Calculated properties

Task: estimate the ωB97M-V//ωB97X-D3(BJ) result for the gas-phase dissociation Ni(CO)(PH3)⁺ → Ni(CO)⁺ + PH3 (remark: not checked against measurements; unsure, as CCSD(T) disagrees; the double hybrid and the other functionals disagree).
Answer: ΔE_diss(0 K) 2.12 eV

Task: estimate the RPBE//rev-vdW-DF2 result for the reaction Rh(Me-amd)(CO)2(g) + 6 N2O(g) → Rh(s) + 4 CO2(g) + 2 HCN(g) + 7/2 H2(g) + 6 N2(g) (Me-amd: N,N'-dimethylacetamidinate) (remark: this method missed its lab check, putting depositions too far uphill).
Answer: electronic energy of reaction -11.87 eV, free energy of reaction, ΔG_r, at 200 °C and a partial pressure of 1 bar for each gas -18.38 eV, free energy of reaction, ΔG_r, at 300 °C and a partial pressure of 1 bar for each gas -19.51 eV and free energy of reaction, ΔG_r, at 400 °C and a partial pressure of 1 bar for each gas -20.65 eV

Task: estimate the DFT-r2SCAN result for diffusion of the Si self-interstitial along the coincidence interface of tetragonal WSi2(110) with Ti-terminated TiN(111) (matched at 4:9 surface cells, rotated by 0.2°, TiN strained by 1.2% and 0.4%) (remark: this method missed its lab check; an idealized interface).
Answer: segregation energy of the defect from the WSi₂ lattice interior (negative = trapped at the boundary) -3.10 eV

Task: estimate the rev-vdW-DF2 with HSE06 band edges result for manganese substituting for tantalum (Mn_Ta) in B-ditantalum pentoxide (Δμ_i = 0 for all elements, relative to the elemental phases) (remark: not checked against measurements).
Answer: formation energy ΔE_f with the Fermi level at the center of the bandgap 5.19 eV and lowest-formation-energy charge state at midgap -1 e

Task: estimate the LAK on r2SCAN geometries result for an O atom (bonded to 2 In and 2 Zn; 2.96 Å from the defect) at interstitial H (charge +1; as a hydroxyl; nearest metals Zn at 2.4 Å, In at 2.8 Å, Zn at 2.8 Å, Zn at 2.8 Å and In at 2.9 Å) in amorphous indium zinc oxide with an atomic In:Zn ratio of 1:5 (remark: such values missed their lab check; a learned potential made the glass; includes a lasting rearrangement of the glass).
Answer: ¹⁷O quadrupolar coupling constant C_Q 1.17 MHz

Task: estimate the r2SCAN+rVV10//rev-vdW-DF2 result for the surface reaction COH_ads → OH_ads + C_ads over Co(0001) (remark: the same calculation in rev-vdW-DF2 missed its lab check).
Answer: E_a from the adsorbed reactant 1.64 eV

Q: What does r2SCAN+rVV10 give for tetragonal (P42/nmc) Hf0.5Zr0.5O2 with Ge on 9.38% of the cation sites (stress-free, one quasi-random Zr15Hf14Ge3O64 cell) (remark: not checked against measurements; the tetragonal cell is distorted, and is tetragonal only on average)?
A: The bulk modulus (Voigt–Reuss–Hill average) is 164 GPa and the G_VRH is 40 GPa.

Task: estimate the DFT-r2SCAN result for an O atom (bonded to 4 Zn; 3.95 Å from the defect) at an O vacancy (charge +2; the missing O was bonded to 1 In and 3 Zn; nearest metals Zn at 1.7 Å, In at 2.0 Å, Zn at 2.6 Å, Zn at 3.1 Å and Zn at 3.2 Å) in amorphous indium zinc oxide with an atomic In:Zn ratio of 1:3 (remark: not checked against measurements; a learned potential made the glass; without the cell's charged background, about 0.2 eV higher per unit of positive charge; with the core hole its sign may differ).
Answer: initial-state oxygen 1s core-electron binding energy minus its mean value in the film without defects 0.30 eV and ΔE_B(O 1s, initial state) with respect to the same site in the defect-free cell 0.17 eV

Q: What does DFT-r2SCAN give for GaAs (F-43m) with Sn on 1.56% of the Ga sites (3.4×10²⁰ cm⁻³) (periodic array of neutral dopants, at the undoped r2SCAN lattice, site symmetry -43m) (remark: not checked against measurements)?
A: The average distance from Sn to its nearest neighbors is 2.604 Å, the Sn offset from the regular lattice position is 0.00 Å and the mean nearest-neighbour distance at the substitution site in the pristine host is 2.454 Å.

Q: What does rev-vdW-DF2 give for the dissociation of adsorbed CHCHCHCO into adsorbed CCHCHCO and H on Ru(0001) (remark: not checked against measurements)?
A: The energy of reaction with all species adsorbed separately is -0.36 eV.

Q: What does DFT-HSE06 give for the calcium–vacancy complex (Ca_In–V_In) in bixbyite diindium trioxide in Ia3̄, cubic (in the most stable geometry along its diffusion pathway) (remark: the pair may not be bound; a rival form or path lies close; not checked against measurements)?
A: The relaxation volume in charge state -4 with the Fermi level at the valence band maximum is 17.9 Å^3 and the relaxation volume ΔV_rel of the -4 charge state, Fermi energy at the conduction band edge is -5.8 Å^3.

Task: estimate the HSE06 on r2SCAN geometries result for an In atom (bonded to 6 O; 2.82 Å from the defect) at interstitial H (charge -1; as a hydroxyl; nearest metals In at 2.5 Å, In at 2.7 Å, Zn at 2.8 Å, In at 2.8 Å and In at 3.1 Å) in reduced-density amorphous InGaZnO₄ (ρ = 5.24 g cm⁻³) (remark: such values missed their lab check, which had only other elements; a learned potential made the glass; metals trap two of the electrons, and in HSE06 such forms are almost never as stable as charge +1; includes a lasting rearrangement of the glass).
Answer: ¹¹⁵In nuclear quadrupole coupling constant (C_Q) -230 MHz

Q: What does RPBE give for the nickel adatom on the Al termination of CsCl-type NiAl(111) (non-reconstructed surface, lowest-γ termination) (remark: the same calculation in r2SCAN missed its lab check on pure metals' adatoms; this ideal face wouldn't be stable in equilibrium)?
A: The migration activation energy is 1.31 eV.

Q: What does DFT-r2SCAN give for atomic Si(ads) on the Si/Zr-terminated (001) plane of CrB-type ZrSi (ideal bulk-truncated surface) (remark: not checked against measurements; this ideal face wouldn't be stable in equilibrium)?
A: The hop-rate prefactor across [100] (Vineyard, harmonic approximation) is 17 THz and the unstable-mode frequency at the saddle point, across [100] (magnitude) is 4.0 THz.

Task: estimate the RPBE ΔSCF on r2SCAN+rVV10 geometries result for an N atom (in C2H5N; bonded to 2 C, and to 2 Mo of the surface) of the adsorbed product of the step NMe2* → MeN=CH2* + H* (earlier: NMe2 is adsorbed alone) on bare Mo(110) surface (surface coverage 0.89 nm⁻²) (remark: not checked against measurements; the product may have lower forms).
Answer: core-level N 1s binding-energy shift (relative to N bonded to H and 2 C in gaseous HNMe2, after adding the adsorbate-free surface's work function) -1.94 eV

Task: estimate the r2SCAN+rVV10 result for a top La atom (originally bonded to 6 O) carrying 3 hfac (the surface has 3 H on its O atoms) on La₂O₃(0001) (hexagonal, bare surface) (surface unit cell of 1.20 nm²) (remark: a state may be metastable; crowded by its periodic images).
Answer: Bader charge of the La atom 2.17 e, total ligand charge by Bader partitioning -2.68 e, outward displacement of the La atom 0.41 Å, shortest surface bond of the La atom 2.31 Å and N_b(La–surface), remaining 4

Q: What does r2SCAN+rVV10 give for a C atom (bonded to O and Co) of intact adsorbed CoCp(CO)2 on monoclinic HfO₂(1̄11) hydroxylated to 2.3 bridged and 2.3 terminal OH groups/nm² (surface coverage 0.76 nm⁻²) (remark: a bond of the surface opens)?
A: The internuclear distance of the carbon-oxygen bond is 1.18 Å, the internuclear distance of the carbon-cobalt bond is 1.67 Å and the height along the surface normal, measured from the adsorbate-free slab's topmost heavy atom is 0.9 Å.

Task: estimate the rev-vdW-DF2 result for the band of the Si-H stretch of SiH2 bonded to two Si (2 modes per cell) at the reacting site before the step Si2H5* → SiH* + SiH4(g) (at two bonded surface atoms (Si-Si2H5 and Si-H)) on otherwise H-covered Si(110) (1.3 nm² cell) (remark: not checked against measurements).
Answer: out-of-plane IR intensity per cell 1.0 km/mol

Task: estimate the r2SCAN+rVV10 result for the etch step (*Ge)(*GeH)(*Si)SiF + HF(g) + H2O(g) → (*Ge)(*Si)SiF2 + *GeH2 + H2O(g) (HF breaking the Si-Ge dimer bond, with H2O as the proton's relay) on Si₀.₅Ge₀.₅(100)-(2×1), with one H on each dimer atom (four-coordinate silicon site, initial bond distances 1.61 Å to fluorine, 2.36 Å to silicon, 2.39 and 2.45 Å to germanium, 1.22 nm² cell) (remark: one random arrangement of the alloy).
Answer: new silicon–fluorine bond length in the product 1.60 Å and new germanium–hydrogen bond length in the product 1.52 Å

Task: estimate the harmonic transition-state theory on optB88-vdW//rev-vdW-DF2 result for C₂H₅* dissociation to C₂H₄* + H* on the Al₃Sc(111) surface exposing both Al and Sc (remark: the same calculation in rev-vdW-DF2 missed its lab check on barriers).
Answer: log10 of the forward rate constant in s⁻¹ at 200 °C 6.5, log10 of the forward rate constant in s⁻¹ at 300 °C 7.8, log10 of the forward rate constant in s⁻¹ at 400 °C 8.7 and log10 of the reverse rate coefficient in s⁻¹ per surface site at 300 °C, for unit coverages of the reacting species 6.8

Task: estimate the DFT-HSE06 result for arsenic substituting for aluminum (As_Al) in Al₇BN₈ in Cm, monoclinic (atomically ordered alloy, substitution at the 4b Wyckoff site, 4 neighbouring N atoms, average site–N distance 1.90 Å) (remark: this charge state isn't settled).
Answer: shortest As–N separation, defect charge +2 1.74 Å, displacement of As from the lattice site in charge state +2 0.12 Å, shortest As–N separation, defect charge 0 1.91 Å, displacement of As from the lattice site in charge state 0 0.29 Å, shortest As–N separation, defect charge -2 2.00 Å and displacement of As from the lattice site in charge state -2 0.50 Å

Q: What does LAK on r2SCAN geometries give for an O atom (bonded to 3 In and 1 Ga; 3.67 Å from the defect) at an O vacancy holding one H (charge -1; as H on metal; the missing O was bonded to 1 In and 2 Zn; nearest metals Zn at 1.9 Å, Zn at 2.2 Å, In at 2.4 Å, In at 2.8 Å and Zn at 3.1 Å) in a-In–Ga–Zn–O with cation ratio In:Ga:Zn = 2:1:3 (remark: such values missed their lab check; a learned potential made the glass; it may ionize in a larger cell; metals trap two of the electrons, and in HSE06 such forms are almost never as stable as charge +1)?
A: The ¹⁷O quadrupolar coupling constant C_Q is -2.70 MHz.

Task: estimate the HSE06 ΔSCF on r2SCAN+rVV10 geometries result for an Al atom (bonded to 3 Cl, and to O of the surface) of intact adsorbed AlCl3 on amorphous SiO₂ with 4.1 Si-CH₃ groups/nm² (surface coverage 0.69 nm⁻²) (remark: not checked against measurements; one small patch, and a learned potential made the glass).
Answer: Al 2p3/2 CLS relative to Al coordinated to 3 Cl in an isolated AlCl₃ molecule -2.56 eV

Task: estimate the transition-state theory on rev-vdW-DF2//r2SCAN+rVV10 result for the reaction N-H* + MoO2Cl2 → N-MoO2Cl* + HCl at a full inhibitor layer of 1,2-ethanedithiol (bound by ethanedithiol + NH2* → C2H5S2* + NH3; 3.4 per nm²) on a-Si₃N₄ with 4.3 NH₂/nm² and 4.3 NH/nm² (supercell area 1.16 nm², p_gas = 10 Pa) (remark: not checked against measurements; its edge-sharing tetrahedra may be unusually reactive; one patch of a glass that a learned potential made; the reference layer relaxed to a lower form; the slab has a lower form; with estimated vibrations).
Answer: log10 k_fwd (k_fwd in s⁻¹, adsorbed reactant) at 400 °C 3.4